First-principles data

Crystal, Case, Functional, Remark, Parent-crystal ΔE vs. bulk monoclinic (P21/c) [meV per cation]
"substrate-free HfO2 film with a thickness of 4 cation layers, cut parallel to the (011) plane of the polar Pca21 crystal", "c as the polar axis, 1 O²⁻ taken from the negative surface and placed on the positive one per 1×2 cell of area 74 Å², polarity that of the as-cut slab", r²SCAN+rVV10, not checked against measurements, 44.8
a free-standing (101) film of 3 cation layers cut from polar orthorhombic (Pca21) ZrO2, "polar axis c, bare, faces named by its polarization as cut", PBEsol on r²SCAN+rVV10 geometries, not checked against measurements, 52.3
a free-standing (001) film of 2 cation layers cut from polar orthorhombic (Pca21) Hf0.5Zr0.5O2, "polar axis c, Hf and Zr in alternate planes, bare, faces named by its polarization as cut", PBEsol on r²SCAN+rVV10 geometries, not checked against measurements, 55.8